Simulation summary

| Crystal | Symmetry | System | Functional | Result |
|---|---|---|---|---|
| Nb2FeS6 | Cm | Cm order with 56% unlike pairs | r2SCAN+rVV10 | density of electronic states g(E) within roughly 0.4 eV on either side of the Fermi level 0.209 states/eV per atom; spin polarization near the Fermi level -20.25 %; largest local spin magnetic moment μ_spin 1.259 μ_B; energy per atom referenced to the Cm-ordered phase with 67% unlike pairs 25.76 meV/atom |
| Pd8Ge2Bi | C2/m | - | r2SCAN | calculated E_gap 0.00 eV |